DFT results

* chromium nitride CrN (I4/m): r2SCAN formation energy -0.4 eV per atom [experiment: CrN (Fm-3m): formation enthalpy = -121 kJ/mol (298 K)]
* Ca3Hf2TiIr3Ga3 (Imm2): HSE06 formation energy -0.5 eV per atom
* MoFe2Pt3 intermetallic (P4/mmm): HSE06 (remark: doubtful: it includes the strain energy of another functional's geometry) formation energy -0.4 eV per atom
* ScRh6Ga5 intermetallic (Cmmm): optB88-vdW (remark: doubtful: it includes the strain energy of another functional's geometry) formation energy -0.7 eV per atom
* Ba3AsPO2Se6 (P3m1): vdW-DF-C09 formation energy -1.5 eV per atom
* Y3Sc7 (C2/m): PET-MAD-S 1.6 (machine-learned potential) formation energy 0.1 eV per atom
* barium indium phosphide BaInP (Pnma): PBEsol+D3 (remark: doubtful: it includes the strain energy of another functional's geometry) formation energy -0.8 eV per atom
* cobalt nickel oxide Co3Ni2O8 (C2/m): r2SCAN formation energy -1.2 eV per atom
* Ti3VC2Sb2 (P3m1): OFR2 (remark: doubtful: it includes the strain energy of another functional's geometry) formation energy -0.7 eV per atom
* Ag2Zn2Sn (P4/mbm): r2SCAN formation energy 0.1 eV per atom
* yttrium iridium oxide Y3IrO (Cmcm): HSE06 (remark: doubtful: it includes the strain energy of another functional's geometry) formation energy -1.6 eV per atom
* hafnium iridium antimonide HfIrSb (P-42m): PBEsol formation energy -0.6 eV per atom
* manganese silicide Mn3Si4 (I4/mmm): MACE-MPA-0 (machine-learned potential) formation energy -0.4 eV per atom
* B1 PbS: MACE-MPA-0 (machine-learned potential) formation energy -0.5 eV per atom [experiment: formation enthalpy = -100.4 kJ/mol (298 K)]
* hafnium nickel silicide Hf2NiSi3 (Fmmm): HSE06 (remark: doubtful: it includes the strain energy of another functional's geometry) formation energy -0.7 eV per atom
* Ta2ZnBr2Cl4 (C2/m): rev-vdW-DF2 formation energy -1.0 eV per atom
* CoCu6Al intermetallic (R-3m): SevenNet-l3i5 (machine-learned potential) formation energy 0.0 eV per atom
* Lu2PdPtSi2 (Pc): r2SCAN formation energy -1.1 eV per atom
* Nb3W3PtAl intermetallic (R3): BEEF-vdW formation energy -0.1 eV per atom
* ordered Zn1.5Cd0.5As2O7 (P1): r2SCAN formation energy -1.5 eV per atom
* Mg4Au2In intermetallic (R-3m): HSE06 (remark: doubtful: it includes the strain energy of another functional's geometry) formation energy -0.4 eV per atom
* spinel FeRh2S4: OFR2 (remark: doubtful: it includes the strain energy of another functional's geometry) formation energy -0.5 eV per atom
* SrAu2SnS4 (I222): LDA (remark: doubtful: it includes the strain energy of another functional's geometry) formation energy -0.7 eV per atom
* Ti2VCN2 (I4/mmm): SevenNet-0 (machine-learned potential) formation energy -1.3 eV per atom